With HSE, we obtain for Hf on In's site next to Zn on In's site in bixbyite In2O3 in Ia-3 (charge +1, spin 1/2, on the In site with 6 O at a mean 2.19 Å and the In site with 6 O at a mean 2.19 Å, about C1 symmetry, nucleus: In with 6 O at 2.12 to 2.43 Å, 2.43 Å from the atom with the most spin) (remark: a lower, rearranged state exists) a ¹¹⁵In nuclear quadrupole coupling constant of -111 MHz, a η$_{Q}$ of 0.45, a site spin magnetisation (Voronoi-cell integration) of -0.004 electrons, a l = 0 projected spin population in the atom's PAW sphere of -0.007 electrons, an integrated p spin density inside the atomic PAW sphere of -0.005 electrons and a d-orbital spin population in the atom's PAW sphere of 0.006 electrons.